First-principles data

r²SCAN+rVV10 run on amorphous Si56Ge25Zn12Ti7 oxide (remark: a learned potential made the glass; this method failed its lab check; its conductivities tend to be low) finished: thermal conductivity at 600 K from Allen-Feldman theory = 0.773 W/(m·K)
r²SCAN+rVV10 run on amorphous SiO₂–Al₂O₃–HfO₂ (47.3 mol% SiO₂, 18.3 mol% Al₂O₃, 34.3 mol% HfO₂) (remark: a learned potential made the glass; this method failed its lab check; its conductivities tend to be low) finished: thermal conductivity at 100 K from Allen-Feldman theory = 0.339 W/(m·K), thermal conductivity at 150 K from Allen-Feldman theory = 0.484 W/(m·K), thermal conductivity at 200 K from Allen-Feldman theory = 0.591 W/(m·K), thermal conductivity at 250 K from Allen-Feldman theory = 0.671 W/(m·K), thermal conductivity at 400 K from Allen-Feldman theory = 0.813 W/(m·K), thermal conductivity at 500 K from Allen-Feldman theory = 0.862 W/(m·K)
r²SCAN+rVV10 run on amorphous Ge₂₆As₅Sb₁₃Se₅₆ (at.%) (remark: a learned potential made the glass; this method failed its lab check; its conductivities tend to be low) finished: thermal conductivity at 600 K from Allen-Feldman theory = 0.159 W/(m·K)
r²SCAN+rVV10 run on amorphous Si₀.₆C₀.₁H₀.₃ (density 1.992 g/cm³) (remark: a learned potential made the glass; the alloy has partly unmixed; this method failed its lab check; its conductivities tend to be low) finished: thermal conductivity at 600 K from Allen-Feldman theory = 0.588 W/(m·K)
r²SCAN+rVV10 run on amorphous Ta₂O₅–Nb₂O₅–ZrO₂–Ga₂O₃ (53.6 mol% Ta₂O₅, 20 mol% Nb₂O₅, 18.2 mol% ZrO₂, 8.2 mol% Ga₂O₃) (remark: a learned potential made the glass; this method failed its lab check; its conductivities tend to be low) finished: thermal conductivity at 600 K from Allen-Feldman theory = 0.836 W/(m·K)
r²SCAN+rVV10 run on amorphous TiO₂–La₂O₃–Nb₂O₅ (88.3 mol% TiO₂, 7.3 mol% La₂O₃, 4.5 mol% Nb₂O₅) (remark: a learned potential made the glass; this method failed its lab check; its conductivities tend to be low) finished: thermal conductivity at 600 K from Allen-Feldman theory = 1.28 W/(m·K)
r²SCAN+rVV10 run on amorphous SiO₂–MgO (51 mol% SiO₂, 49 mol% MgO) (remark: a learned potential made the glass; this method failed its lab check; its conductivities tend to be low) finished: thermal conductivity at 100 K from Allen-Feldman theory = 0.499 W/(m·K), thermal conductivity at 150 K from Allen-Feldman theory = 0.728 W/(m·K), thermal conductivity at 200 K from Allen-Feldman theory = 0.885 W/(m·K), thermal conductivity at 250 K from Allen-Feldman theory = 0.993 W/(m·K), thermal conductivity at 400 K from Allen-Feldman theory = 1.17 W/(m·K), thermal conductivity at 500 K from Allen-Feldman theory = 1.23 W/(m·K)
r²SCAN+rVV10 run on amorphous Y₂O₃–SiO₂–B₂O₃–Al₂O₃ (26.9 mol% Y₂O₃, 46.2 mol% SiO₂, 15.4 mol% B₂O₃, 11.5 mol% Al₂O₃) (remark: a learned potential made the glass; this method failed its lab check; its conductivities tend to be low) finished: thermal conductivity at 100 K from Allen-Feldman theory = 0.404 W/(m·K), thermal conductivity at 150 K from Allen-Feldman theory = 0.540 W/(m·K), thermal conductivity at 200 K from Allen-Feldman theory = 0.630 W/(m·K), thermal conductivity at 250 K from Allen-Feldman theory = 0.693 W/(m·K), thermal conductivity at 400 K from Allen-Feldman theory = 0.797 W/(m·K), thermal conductivity at 500 K from Allen-Feldman theory = 0.832 W/(m·K)
r²SCAN+rVV10 run on amorphous TiO₂–ZrO₂–Nb₂O₅–SiO₂ (42 mol% TiO₂, 33.1 mol% ZrO₂, 10.5 mol% Nb₂O₅, 14.4 mol% SiO₂) (remark: a learned potential made the glass; this method failed its lab check; its conductivities tend to be low) finished: thermal conductivity at 100 K from Allen-Feldman theory = 0.453 W/(m·K), thermal conductivity at 150 K from Allen-Feldman theory = 0.642 W/(m·K), thermal conductivity at 200 K from Allen-Feldman theory = 0.780 W/(m·K), thermal conductivity at 250 K from Allen-Feldman theory = 0.881 W/(m·K), thermal conductivity at 400 K from Allen-Feldman theory = 1.05 W/(m·K), thermal conductivity at 500 K from Allen-Feldman theory = 1.10 W/(m·K)
r²SCAN+rVV10 run on amorphous Al₂O₃–SiO₂–Y₂O₃ (41.8 mol% Al₂O₃, 50.7 mol% SiO₂, 7.5 mol% Y₂O₃) (remark: a learned potential made the glass; this method failed its lab check; its conductivities tend to be low) finished: thermal conductivity at 100 K from Allen-Feldman theory = 0.463 W/(m·K), thermal conductivity at 150 K from Allen-Feldman theory = 0.683 W/(m·K), thermal conductivity at 200 K from Allen-Feldman theory = 0.844 W/(m·K), thermal conductivity at 250 K from Allen-Feldman theory = 0.961 W/(m·K), thermal conductivity at 400 K from Allen-Feldman theory = 1.16 W/(m·K), thermal conductivity at 500 K from Allen-Feldman theory = 1.23 W/(m·K)
r²SCAN+rVV10 run on amorphous Te₆₀As₄₀ (remark: a learned potential made the glass; this method failed its lab check; its conductivities tend to be low) finished: thermal conductivity at 600 K from Allen-Feldman theory = 0.130 W/(m·K)
r²SCAN+rVV10 run on amorphous ZnO–SnO₂–Ga₂O₃ (57 mol% ZnO, 31.3 mol% SnO₂, 11.7 mol% Ga₂O₃) (remark: a learned potential made the glass; this method failed its lab check; its conductivities tend to be low) finished: thermal conductivity at 600 K from Allen-Feldman theory = 0.921 W/(m·K)
r²SCAN+rVV10 run on amorphous SiO₂–Al₂O₃–B₂O₃ (68.4 mol% SiO₂, 23 mol% Al₂O₃, 8.6 mol% B₂O₃) (remark: a learned potential made the glass; this method failed its lab check; its conductivities tend to be low) finished: thermal conductivity at 600 K from Allen-Feldman theory = 1.07 W/(m·K)
r²SCAN+rVV10 run on amorphous Al₀.₅Si₀.₅O₀.₇N₀.₇ (remark: a learned potential made the glass; this method failed its lab check; its conductivities tend to be low) finished: thermal conductivity at 100 K from Allen-Feldman theory = 0.516 W/(m·K), thermal conductivity at 150 K from Allen-Feldman theory = 0.820 W/(m·K), thermal conductivity at 200 K from Allen-Feldman theory = 1.05 W/(m·K), thermal conductivity at 250 K from Allen-Feldman theory = 1.22 W/(m·K), thermal conductivity at 400 K from Allen-Feldman theory = 1.52 W/(m·K), thermal conductivity at 500 K from Allen-Feldman theory = 1.62 W/(m·K)
r²SCAN+rVV10 run on amorphous Ta₂O₅–ZrO₂ (78.6 mol% Ta₂O₅, 21.4 mol% ZrO₂) (remark: a learned potential made the glass; this method failed its lab check; its conductivities tend to be low) finished: thermal conductivity at 600 K from Allen-Feldman theory = 0.824 W/(m·K)
r²SCAN+rVV10 run on amorphous La70Ta30 oxide (remark: a learned potential made the glass; this method failed its lab check; its conductivities tend to be low) finished: thermal conductivity at 100 K from Allen-Feldman theory = 0.394 W/(m·K), thermal conductivity at 150 K from Allen-Feldman theory = 0.520 W/(m·K), thermal conductivity at 200 K from Allen-Feldman theory = 0.608 W/(m·K), thermal conductivity at 250 K from Allen-Feldman theory = 0.668 W/(m·K), thermal conductivity at 400 K from Allen-Feldman theory = 0.760 W/(m·K), thermal conductivity at 500 K from Allen-Feldman theory = 0.787 W/(m·K)
r²SCAN+rVV10 run on amorphous Al₀.₅₈Zr₀.₄₂O₀.₇₃N₀.₆₅ (remark: a learned potential made the glass; this method failed its lab check; its conductivities tend to be low) finished: thermal conductivity at 100 K from Allen-Feldman theory = 0.442 W/(m·K), thermal conductivity at 150 K from Allen-Feldman theory = 0.660 W/(m·K), thermal conductivity at 200 K from Allen-Feldman theory = 0.826 W/(m·K), thermal conductivity at 250 K from Allen-Feldman theory = 0.948 W/(m·K), thermal conductivity at 400 K from Allen-Feldman theory = 1.15 W/(m·K), thermal conductivity at 500 K from Allen-Feldman theory = 1.22 W/(m·K)
r²SCAN+rVV10 run on amorphous As₄₇Te₅₃ (at.%) (remark: a learned potential made the glass; this method failed its lab check; its conductivities tend to be low) finished: thermal conductivity at 600 K from Allen-Feldman theory = 0.131 W/(m·K)
r²SCAN+rVV10 run on amorphous C₄₃B₃₈Si₁₉ (density 2.527 g/cm³) (remark: a learned potential made the glass; this method failed its lab check; its conductivities tend to be low) finished: thermal conductivity at 100 K from Allen-Feldman theory = 0.504 W/(m·K), thermal conductivity at 150 K from Allen-Feldman theory = 0.849 W/(m·K), thermal conductivity at 200 K from Allen-Feldman theory = 1.13 W/(m·K), thermal conductivity at 250 K from Allen-Feldman theory = 1.34 W/(m·K), thermal conductivity at 400 K from Allen-Feldman theory = 1.72 W/(m·K), thermal conductivity at 500 K from Allen-Feldman theory = 1.85 W/(m·K)
r²SCAN+rVV10 run on amorphous Na34Si34Al32 oxide (remark: a learned potential made the glass; this method failed its lab check; its conductivities tend to be low) finished: thermal conductivity at 100 K from Allen-Feldman theory = 0.448 W/(m·K), thermal conductivity at 150 K from Allen-Feldman theory = 0.617 W/(m·K), thermal conductivity at 200 K from Allen-Feldman theory = 0.730 W/(m·K), thermal conductivity at 250 K from Allen-Feldman theory = 0.810 W/(m·K), thermal conductivity at 400 K from Allen-Feldman theory = 0.944 W/(m·K), thermal conductivity at 500 K from Allen-Feldman theory = 0.990 W/(m·K)
r²SCAN+rVV10 run on amorphous Si₀.₈₇Mg₀.₁₃O₀.₆₁N₀.₈₄ (remark: a learned potential made the glass; this method failed its lab check; its conductivities tend to be low) finished: thermal conductivity at 600 K from Allen-Feldman theory = 1.50 W/(m·K)
r²SCAN+rVV10 run on amorphous Si64N21H8O7 at 2.140 g/cm³ (remark: a learned potential made the glass; this method failed its lab check; its conductivities tend to be low) finished: thermal conductivity at 100 K from Allen-Feldman theory = 0.355 W/(m·K), thermal conductivity at 150 K from Allen-Feldman theory = 0.484 W/(m·K), thermal conductivity at 200 K from Allen-Feldman theory = 0.562 W/(m·K), thermal conductivity at 250 K from Allen-Feldman theory = 0.611 W/(m·K), thermal conductivity at 400 K from Allen-Feldman theory = 0.681 W/(m·K), thermal conductivity at 500 K from Allen-Feldman theory = 0.702 W/(m·K)
r²SCAN+rVV10 run on amorphous Al₂O₃–Y₂O₃–HfO₂ (53 mol% Al₂O₃, 17.9 mol% Y₂O₃, 29.1 mol% HfO₂) (remark: a learned potential made the glass; this method failed its lab check; its conductivities tend to be low) finished: thermal conductivity at 100 K from Allen-Feldman theory = 0.422 W/(m·K), thermal conductivity at 150 K from Allen-Feldman theory = 0.628 W/(m·K), thermal conductivity at 200 K from Allen-Feldman theory = 0.787 W/(m·K), thermal conductivity at 250 K from Allen-Feldman theory = 0.905 W/(m·K), thermal conductivity at 400 K from Allen-Feldman theory = 1.10 W/(m·K), thermal conductivity at 500 K from Allen-Feldman theory = 1.17 W/(m·K)
r²SCAN+rVV10 run on amorphous Ge₅₀Te₂₁Se₂₉ (at.%) (remark: a learned potential made the glass; this method failed its lab check; its conductivities tend to be low) finished: thermal conductivity at 100 K from Allen-Feldman theory = 0.168 W/(m·K), thermal conductivity at 150 K from Allen-Feldman theory = 0.178 W/(m·K), thermal conductivity at 200 K from Allen-Feldman theory = 0.182 W/(m·K), thermal conductivity at 250 K from Allen-Feldman theory = 0.184 W/(m·K), thermal conductivity at 400 K from Allen-Feldman theory = 0.187 W/(m·K), thermal conductivity at 500 K from Allen-Feldman theory = 0.187 W/(m·K)
r²SCAN+rVV10 run on amorphous Ge₈Sb₅₆S₃₆ (at.%) (remark: a learned potential made the glass; this method failed its lab check; its conductivities tend to be low) finished: thermal conductivity at 100 K from Allen-Feldman theory = 0.146 W/(m·K), thermal conductivity at 150 K from Allen-Feldman theory = 0.156 W/(m·K), thermal conductivity at 200 K from Allen-Feldman theory = 0.160 W/(m·K), thermal conductivity at 250 K from Allen-Feldman theory = 0.162 W/(m·K), thermal conductivity at 400 K from Allen-Feldman theory = 0.165 W/(m·K), thermal conductivity at 500 K from Allen-Feldman theory = 0.166 W/(m·K)
r²SCAN+rVV10 run on amorphous Al₂O₃–HfO₂–Y₂O₃ (37.6 mol% Al₂O₃, 49.6 mol% HfO₂, 12.8 mol% Y₂O₃) (remark: a learned potential made the glass; this method failed its lab check; its conductivities tend to be low) finished: thermal conductivity at 100 K from Allen-Feldman theory = 0.383 W/(m·K), thermal conductivity at 150 K from Allen-Feldman theory = 0.565 W/(m·K), thermal conductivity at 200 K from Allen-Feldman theory = 0.708 W/(m·K), thermal conductivity at 250 K from Allen-Feldman theory = 0.814 W/(m·K), thermal conductivity at 400 K from Allen-Feldman theory = 0.993 W/(m·K), thermal conductivity at 500 K from Allen-Feldman theory = 1.05 W/(m·K)
r²SCAN+rVV10 run on amorphous Si₀.₅₈Y₀.₃₇Al₀.₀₅O₁.₄₂N₀.₂₅ (remark: a learned potential made the glass; this method failed its lab check; its conductivities tend to be low) finished: thermal conductivity at 600 K from Allen-Feldman theory = 0.925 W/(m·K)
r²SCAN+rVV10 run on amorphous In₂O₃–SiO₂–MgO–ZnO (26.6 mol% In₂O₃, 38 mol% SiO₂, 17.7 mol% MgO, 17.7 mol% ZnO) (remark: a learned potential made the glass; this method failed its lab check; its conductivities tend to be low) finished: thermal conductivity at 600 K from Allen-Feldman theory = 0.777 W/(m·K)
r²SCAN+rVV10 run on amorphous Si₀.₉Mg₀.₁O₁.₄₈N₀.₂₈ (remark: a learned potential made the glass; this method failed its lab check; its conductivities tend to be low) finished: thermal conductivity at 100 K from Allen-Feldman theory = 0.481 W/(m·K), thermal conductivity at 150 K from Allen-Feldman theory = 0.699 W/(m·K), thermal conductivity at 200 K from Allen-Feldman theory = 0.854 W/(m·K), thermal conductivity at 250 K from Allen-Feldman theory = 0.967 W/(m·K), thermal conductivity at 400 K from Allen-Feldman theory = 1.17 W/(m·K), thermal conductivity at 500 K from Allen-Feldman theory = 1.24 W/(m·K)
r²SCAN+rVV10 run on amorphous Ge₁₈Sb₆Se₇₆ (at.%) (remark: a learned potential made the glass; this method failed its lab check; its conductivities tend to be low) finished: thermal conductivity at 600 K from Allen-Feldman theory = 0.140 W/(m·K)
r²SCAN+rVV10 run on amorphous ZnO–GeO₂–WO₃ (51 mol% ZnO, 30 mol% GeO₂, 19 mol% WO₃) (remark: a learned potential made the glass; this method failed its lab check; its conductivities tend to be low) finished: thermal conductivity at 600 K from Allen-Feldman theory = 0.721 W/(m·K)
r²SCAN+rVV10 run on amorphous HfO₂–PbO–SiO₂ (65 mol% HfO₂, 25 mol% PbO, 10 mol% SiO₂) (remark: a learned potential made the glass; this method failed its lab check; its conductivities tend to be low) finished: thermal conductivity at 100 K from Allen-Feldman theory = 0.306 W/(m·K), thermal conductivity at 150 K from Allen-Feldman theory = 0.415 W/(m·K), thermal conductivity at 200 K from Allen-Feldman theory = 0.499 W/(m·K), thermal conductivity at 250 K from Allen-Feldman theory = 0.559 W/(m·K), thermal conductivity at 400 K from Allen-Feldman theory = 0.656 W/(m·K), thermal conductivity at 500 K from Allen-Feldman theory = 0.686 W/(m·K)